hybrid DFT (HSE06) run on interstitial hydrogen in amorphous indium tin zinc oxide (In:Sn:Zn = 3:1:2), sample #6, 145 atoms (remark: a learned potential made the glass; the activation energy is too high, to judge by measurements on In-Ga-Zn oxides) finished: long-range migration barrier from the deepest site (charge +1) = 1.24 eV
HSE06 (relaxed in HSE06) run on interstitial hydrogen in amorphous indium tin zinc oxide (In:Sn:Zn = 1:1:1), sample #4, 150 atoms (remark: a learned potential made the glass; the activation energy is too high, to judge by measurements on In-Ga-Zn oxides) finished: long-range migration barrier from the deepest site (charge +1) = 1.27 eV
HSE06 (relaxed in HSE06) run on interstitial hydrogen in amorphous indium gallium magnesium oxide (In:Ga:Mg = 1:1:1), sample #2, 154 atoms (remark: a learned potential made the glass; the activation energy is too high, to judge by measurements on In-Ga-Zn oxides) finished: long-range migration barrier from the deepest site (charge +1) = 1.09 eV